Calculated properties

MgMnC2O6 in R-3, F substituting for O, 1 in 18; HSE06; calculated widest band gap in the vicinity of the Fermi level: 3.680 eV; calculated E_LUMO − E_HOMO: 3.680 eV; net magnetic moment of the simulation cell (spin only): 14 μB; largest local magnetic moment (spin contribution): 4.503 μB
ordered Cd0.25Hg0.75Te in R3m, no. 160, In-on-Hg substitution (InHg) (site 2 of 3), 1 out of 12; PBEsol (remark: doubtful); ΔE_sub: 0.0 eV
MoN2(11-20) surface in P-6m2, no. 187, 8.7 Å thick film; PET-OMat-S (machine-learned potential); specific surface energy: 2.5 J m⁻²
TiNb3(1 1 0) surface in Fm-3m, no. 225, 4.6 Å thick film; MACE-MPA-0 (machine-learned potential); specific surface energy: 1.9 J m⁻²
CoSi in P2_1/c, no. 14; HSE06 (remark: doubtful: it includes the strain energy of another functional's geometry); formation enthalpy: -0.3 eV/atom; vs experiment: CoSi (P213): formation enthalpy -100 kJ/mol (298 K)
ScAgZn2 in F-43m; HSEsol; density of states within about 0.4 eV of the Fermi energy: 0.333 states/eV per atom
C14 Laves phase ScTc2(10-10) surface, 13.5 Å thick film; WC; density of states within about 0.2 eV of the Fermi energy: 0.992 states/eV per atom
AgInSTe(0 1 0) surface in Cc, no. 9, 13.0 Å thick film; HSE06; average nearest-neighbor distance ⟨dNN⟩: 2.548 Å; geometric slab thickness excluding atomic radii: 11.59 Å; shortest nearest-neighbor distance: 2.356 Å
Zr5Al3N in P6_3/mcm, no. 193, P-on-N substitution (PN), 1 out of 4; PBEsol; density of states within about 0.4 eV of the Fermi energy: 0.725 states/eV per atom
CaZn2GaAl(1 0 0) surface in I-4m2, no. 119, 10.1 Å thick film; PBEsol; specific surface energy: 1.1 J m⁻²
YNiO3(1 0 0) surface in Pnma, no. 62, 8.2 Å thick film; PBEsol (remark: doubtful); ionization potential (IP): 5.5 eV
AuAlS2(1 0 1) surface in P4_2/m, no. 84, 12.5 Å thick film; WC; EA: 3.3 eV
La3SO3 in R-3, no. 148, neutral Cu interstitial defect (Cu_i), 28-site supercell, all Δμ = 0 relative to the elemental phases; LDA (remark: doubtful: it includes the strain energy of another functional's geometry); formation energy: 0.7 eV
Sn2SiGe4C in Pm; r2SCAN; theoretical density: 5.344 g/cm³; average nearest-neighbor distance ⟨dNN⟩: 2.258 Å; length of lattice vector a: 6.873 Å; b-axis length: 3.966 Å; cell parameter along the c axis: 6.907 Å; conventional-cell β: 110.4 degrees
La4Pt3Zn in Pmm2, no. 25, Hg-on-Zn substitution (HgZn), 1 out of 4; vdW-DF3-opt1; density of states within about 0.4 eV of the Fermi energy: 0.803 states/eV per atom
Sc3Ru2Ga(1 0 1) surface in P4/mmm, no. 123, 12.2 Å thick film; PET-MAD-S 1.6 (machine-learned potential); specific surface energy: 2.2 J m⁻²
Y2Co3Ge in R-3m, Zr substituting for Y, 1 in 8; rev-vdW-DF2 (remark: doubtful: it includes the strain energy of another functional's geometry); ΔE_sub: -0.2 eV
Li2CdSiTe2Se2 in C2, no. 5; PBEsol; electron effective mass: 0.17 m₀
tetragonal perovskite CsSrCl3; HSE12s; calculated E_gap: 6.6 eV
Ag5SnSe6 in C2/m, no. 12, neutral Se-on-Ag antisite defect (SeAg) (site 3 of 3), supercell of 36 atoms; HSE06; density of states within about 0.4 eV of the Fermi energy: 0.334 states/eV per atom
Fe8InGaAl6 in Fmmm, no. 69; PBEsol; calculated E_gap: 0.0 eV
NiSiO3 in C2/c, (001) surface, 4.9 Å film; optB88-vdW; net spin moment: 0.4 μ_B/atom
Ba2PI in R-3m, no. 166; MACE-MPA-0 (machine-learned potential); second-order elastic constant C44: 13.64 GPa; Poisson's ratio (Voigt–Reuss–Hill average): 0.237; speed of sound (longitudinal, polycrystalline): 2.813 km s⁻¹; S-wave velocity of the polycrystalline material: 1.651 km s⁻¹; ΘD (elastic): 158.2 K
Sr2Ni4GeSi in P-3m1, (10-10) surface, 3.5 Å film; r2SCAN; work function φ: 3.6 eV
CrIr(1 0 0) surface in Pmma, no. 51, 12.5 Å thick film; r2SCAN; work function φ: 4.9 eV
CsMnBiCl6(11-20) surface in P312, no. 149, 13.7 Å thick film; HSE06; largest local magnetic moment (spin contribution): 4.600 μB
Fr5CuO2Po in P4/mmm, no. 123; PBEsol0; calculated widest band gap in the vicinity of the Fermi level: 2.034 eV; calculated E_LUMO − E_HOMO: 2.034 eV
RuTlF6(11-20) surface in R-3m, no. 166, 7.7 Å thick film; HSE06; average nearest-neighbor distance ⟨dNN⟩: 1.985 Å; geometric slab thickness excluding atomic radii: 6.644 Å; shortest nearest-neighbor distance: 1.832 Å
Hf2CSe in P63/mmc, (11-20) surface, 6.8 Å film; rev-vdW-DF2; calculated E_gap: 0.0 eV
HfNb2Ti3C6 in C2/m, no. 12, B-on-C substitution (BC) (site 2 of 2), 1 out of 18; HSE06; density of states within about 0.4 eV of the Fermi energy: 0.204 states/eV per atom
SbBrCl3 in P1, no. 1, neutral Cl-on-Br antisite defect (ClBr) (site 1 of 2), supercell of 30 atoms; RS-DDH (remark: doubtful); calculated widest band gap in the vicinity of the Fermi level: 3.406 eV
Pb4Zn3SnSe4Te4 in C2/m, no. 12; PBEsol; density of states within about 0.4 eV of the Fermi energy: 0.178 states/eV per atom